Computed values

Sr2ZnAsN (P21/m) | r2SCAN | frequency ω of the strongest infrared-active mode 579 cm-1 | absolute infrared intensity of the most intense band 1245 km/mol | combined IR intensity of all vibrational modes 3350 km/mol | highest longitudinal-optic (LO) polar mode frequency 644 cm-1
orthorhombic LiMn<sub>4</sub>O<sub>8</sub> (No. 19), at 600 K | r2SCAN+U | median mean free path of heat-carrying phonons 45 nm | median speed of heat-carrying phonons 4.0 km s⁻¹ | median lifetime of the phonons responsible for heat conduction 11 ps
orthorhombic ScAlN<sub>2</sub> (No. 26) | r2SCAN | averaged Sc self-IFC 294 N/m | averaged Al self-IFC 299 N/m | averaged N self-IFC 270 N/m
tetragonal LiUN<sub>2</sub> (No. 141), at 600 K | r2SCAN | median mean free path of heat-carrying phonons 40 nm | median speed of heat-carrying phonons 2.7 km s⁻¹ | median lifetime of the phonons responsible for heat conduction 11 ps